Computed values

Sr2Ca2As2O (I4/mmm)
functional: r2SCAN+rVV10
modulus of rigidity: 44 GPa
elastic modulus: 106 GPa